Calculated properties

## [Ti(C2H7O7P2)(OH)(H2O)3]²⁺ dissolved in water, octahedral, singlet, ligand bound by 2 phosphoryl O, protonated at alcohol O and phosphoryl O ×3; ligand, in any protonation state: 1-hydroxyethane-1,1-diphosphonate
ωB97M-V/SMD//B3LYP-D4 with no outer waters results
lowest Wiberg bond order from Ti to the ligand's phosphoryl O: 0.42
highest Wiberg bond order from Ti to the ligand's phosphoryl O: 0.78
Ti–OH Wiberg bond index: 1.32
lowest Ti–H2O bond order (Wiberg): 0.40
max. WBI(Ti–OH2): 0.44